Computed values

formula; space group; method; formation energy [eV per atom]
BaZr(PO₄)₂; P3̄m1, trigonal; r²SCAN; -3.08
Zr₃SiO₈; I4̄2m, tetragonal; HSE06; -3.39
Cu6MnTaSe8; F-43m; r²SCAN; -0.48
Li2BaGeSe4; I-42m; r²SCAN; -1.34